Within r2SCAN+D4, Si3C2S2 [P-4m2, no. 115] is found to have a magnetic moment per atom of 0.00 Bohr magnetons per atom.
Mg2CdSeS2 [Cmc2_1, no. 36] was studied in Boltzmann equation in r2SCAN+rVV10, where its r2SCAN BTE coherent share of κ_lat at 300 K equals 2.21 %, its κ_ph anisotropy ratio (max/min, 300 K, r2SCAN-BTE) equals 1.34, its lattice thermal conductivity along the least conductive direction at 300 K (dispersion-corrected r2SCAN) equals 5.50 W/m-K, its r2SCAN BTE mode-averaged phonon linewidth normalized by frequency at 300 K equals 1.21 % and its r2SCAN BTE lattice thermal conductivity at 300 K, averaged over x, y and z equals 6.43 W/m-K.
Ba16Ga8TaNb7O48 [P3m1] was studied in r²SCAN, where its average volume per atom equals 13.4 Å3/atom.
Within r2SCAN+U, Bi2MnTiO6 [P2_1, no. 4] is found to have a maximum local moment m_max of 4.15 Bohr magnetons, a magnetization of 0.00 T and a lowest energy among non-FM spin configurations, referenced to FM of -8 meV per magnetic atom.
AlSbO4 [P-42_1m, no. 113] (gap: G0W0, wavelength: 589, thickness: 500) was studied in r²SCAN, where its calculated Kane energy E_P of the lowest direct interband transition equals 0.00 eV.
Within r2SCAN+rVV10 with the gap of HSE06, with independent particles, wurtzite CdSe [P63mc] is found to have a highest principal refractive index n_max (λ → ∞) of 2.47 and an oscillator energy in the single-oscillator model of refractive index dispersion of 4.6 eV.
Within r²SCAN, a CuAlTe2(112) slab [P-4m2, no. 115] is found to have a surface formation energy of 0.40 J/m^2.
Zr3B4S [R-3m, no. 166] was studied in r²SCAN, where its r2SCAN plasma frequency equals 4.08 eV, its line resistivity at 8 nm linewidth and 300 K (square cross-section, r2SCAN) equals 23.9 μΩ·cm, its phonon contribution to the resistivity at 77 K (Ziman formula, r2SCAN meta-GGA) equals 1.15 μΩ·cm, its r2SCAN Drude scattering time τ at 300 K equals 20.8 fs, its phonon-limited temperature coefficient of resistivity α (r2SCAN, 300 K) equals 0.431 % per K and its r2SCAN electrical resistivity anisotropy ratio (max/min) equals 5.49.